First-principles data

GGA-PBEsol predicts that Zr₂HfSiO₈ (C2/m, #12) (ε_[100] = -1%, uniaxial) has a hole conductivity effective mass (directional harmonic mean) of 2.502 m_0, an energy relative to the unstrained structure of 0.566 meV per atom and a σ (uniaxial, tension positive) of -1.415 GPa.

GGA-PBEsol predicts that Mg2ZnO3 (C2/m) has a hole conductivity effective mass (directional harmonic mean) of 1.425 m_0.

GGA-PBEsol gives a sheet of Sc2Te3 a hole conductivity effective mass (directional harmonic mean) of 0.151 m_0.

GGA-PBE predicts that HfZrGe2O8 (C222) (on the lattice of HfZrTi2O8) (remark: doubtful) has a hole conductivity effective mass (directional harmonic mean) of 4.634 m_0.